First-principles data

InTe (indium monotelluride) (#160) (fixed InSe cell) was studied in DFT (LDA), where its lowest optical phonon at the zone centre (negative if imaginary) equals 37.07 cm⁻¹.
Within AM05, CsCl (cesium chloride) (#221) (biaxially strained by -1.5% in the (110) plane) is found to have a lowest optical phonon at the zone centre (negative if imaginary) of 84.04 cm⁻¹.
Within DFT-PBE, LuYO3 (#156) is found to have a lowest optical phonon at the zone centre (negative if imaginary) of 117.1 cm⁻¹.
A sheet of BiSbI6 was studied in DFT (LDA), where its lowest optical phonon at the zone centre (negative if imaginary) equals 29.54 cm⁻¹.
Within MACE-MPA-0 (machine-learned potential), InSc3O6 (#146) is found to have a lowest optical phonon at the zone centre (negative if imaginary) of 158.6 cm⁻¹.
MgGeZn2O4 (#8) was studied in MACE-MPA-0 (machine-learned potential), where its lowest optical phonon at the zone centre (negative if imaginary) equals 71.93 cm⁻¹.
Within SevenNet-l3i5 (machine-learned potential), Fe4MnNb (#187) is found to have a lowest optical phonon at the zone centre (negative if imaginary) of 55.49 cm⁻¹.
scheelite lutetium orthovanadate was studied in DFT-PBEsol, where its lowest optical phonon at the zone centre (negative if imaginary) equals 112.5 cm⁻¹, its mean electronic relative permittivity equals 5.359, its long-wavelength refractive index (mean over directions) equals 2.315 and its birefringence (extraordinary less ordinary index) equals -0.123.
SnSi3 (Fmm2) (+3% uniaxial strain along [001], other dimensions held) was studied in PET-MAD-S 1.6 (machine-learned potential), where its lowest optical phonon at the zone centre (negative if imaginary) equals 115.8 cm⁻¹.
Within SevenNet-l3i5 (machine-learned potential), Ru3Rh2NiAl6 (Immm) is found to have a lowest optical phonon at the zone centre (negative if imaginary) of 95.34 cm⁻¹.
Within DFT-PBEsol, KBaH3 (Pm-3m) is found to have a lowest optical phonon at the zone centre (negative if imaginary) of -487.4 cm⁻¹.
In4Ga3AlN8 (Pm) was studied in GFN1-xTB (tight binding), where its lowest optical phonon at the zone centre (negative if imaginary) equals 51.69 cm⁻¹.
Within PET-OMAD-S+D3(BJ) (machine-learned potential), MgCdPI (P3m1) (-1% biaxial strain in the (0001) plane) is found to have a lowest optical phonon at the zone centre (negative if imaginary) of 26.97 cm⁻¹.
Within vdW-DF-cx, GeTiO3 (#221) is found to have a lowest optical phonon at the zone centre (negative if imaginary) of -234.9 cm⁻¹.
Within MACE-MPA-0+D3(BJ) (machine-learned potential), InS (R3m) (on the lattice of InSe) is found to have a lowest optical phonon at the zone centre (negative if imaginary) of 48.80 cm⁻¹.
AlIn5P4As2 (#8) (fixed Ga5AlP4As2 cell) was studied in DFT-PBEsol, where its lowest optical phonon at the zone centre (negative if imaginary) equals 12.96 cm⁻¹, its mean electronic relative permittivity equals 11.02 and its long-wavelength refractive index (mean over directions) equals 3.319.
Within PBE+D3(BJ), MoTaSe4 (#187) (biaxially strained by +2% in the (0001) plane) is found to have a lowest optical phonon at the zone centre (negative if imaginary) of 29.31 cm⁻¹.
Within DFT-PBEsol, GeSi5 (#156) (at a pressure of 1 GPa) is found to have a lowest optical phonon at the zone centre (negative if imaginary) of 79.70 cm⁻¹.
Within SevenNet-l3i5 (machine-learned potential), Al3Ga2InP6 (#8) is found to have a lowest optical phonon at the zone centre (negative if imaginary) of 69.58 cm⁻¹.
Within SevenNet-0 (machine-learned potential), Ti3Zr2HfN6 (#156) is found to have a lowest optical phonon at the zone centre (negative if imaginary) of 76.59 cm⁻¹.
Within DFT (LDA), ZnCdSSe (#160) is found to have a lowest optical phonon at the zone centre (negative if imaginary) of 48.21 cm⁻¹.
Cd2PbSSe2 (#164) (biaxially strained by +2.4% in the (0001) plane) was studied in PET-MAD-S 1.6 (machine-learned potential), where its lowest optical phonon at the zone centre (negative if imaginary) equals 29.62 cm⁻¹.
Within DFT-r2SCAN, delafossite copper indium oxide (biaxially strained by +1.6% in the (11-20) plane) is found to have a lowest optical phonon at the zone centre (negative if imaginary) of 123.5 cm⁻¹.
Within PET-OMat-S (machine-learned potential), vacancy-ordered double perovskite Cs2SnCl6 (Fm-3m) is found to have a lowest optical phonon at the zone centre (negative if imaginary) of 37.29 cm⁻¹.
ZrTiO4 (zirconium titanate) (#119) (ε_[110] = +0.5%, uniaxial) was studied in rigid-ion Morse (force field), where its lowest optical phonon at the zone centre (negative if imaginary) equals 207.5 cm⁻¹.
Within rigid-ion Morse (force field), SnSi3O8 (#71) is found to have a lowest optical phonon at the zone centre (negative if imaginary) of -207.1 cm⁻¹.
Ge5Si (#44) (+1.5% (001) biaxial strain, out-of-plane dimension fixed) was studied in PET-OMAD-S (machine-learned potential), where its lowest optical phonon at the zone centre (negative if imaginary) equals 78.73 cm⁻¹.
Within PET-OMat-S (machine-learned potential), IrPd5GeSi2 (#38) is found to have a lowest optical phonon at the zone centre (negative if imaginary) of 52.08 cm⁻¹.
Within DFT-PBEsol, IrCoAl2 (P4/mmm) is found to have a lowest optical phonon at the zone centre (negative if imaginary) of 160.4 cm⁻¹.
Within PET-OMat-S (machine-learned potential), PtIrMo5Nb (#25) is found to have a lowest optical phonon at the zone centre (negative if imaginary) of 81.77 cm⁻¹.
Within TPSS, Pb2SSe (#123) (+3% strain along [001], no Poisson relaxation) is found to have a lowest optical phonon at the zone centre (negative if imaginary) of -61.08 cm⁻¹.
Within DFT-PBEsol, Cs4SnS4 (P-43m) (+3.6% biaxial strain in the (001) plane) is found to have a lowest optical phonon at the zone centre (negative if imaginary) of 20.58 cm⁻¹, a mean electronic relative permittivity of 3.723, a long-wavelength refractive index (mean over directions) of 1.929 and a birefringence (extraordinary less ordinary index) of 0.043.